compound & space group & case & method & lowest optical-branch frequency at the BZ center (negative for an imaginary mode) [cm-1] \\
\hline
KAgC$_{2}$ & No. 123 & -0.75% isotropic strain within the (110) plane & r2SCAN meta-GGA & 64.19 \\